Calculated properties

crystal  system  functional  remark  NQCC C_Q for ¹⁷O [MHz]
InGaZnO$_4$ (amorphous)  O atom (bonded to 1 In and 3 Ga; to 3 Ga without the defect; 3.47 Å from the defect) at an O vacancy (charge +2; the missing O was bonded to 1 Ga and 2 Zn; nearest metals Zn at 2.6 Å, Zn at 2.8 Å, Zn at 2.9 Å, Ga at 2.9 Å and Ga at 3.5 Å)  HSE06 on r2SCAN geometries  such values missed their lab check; a learned potential made the glass  2.34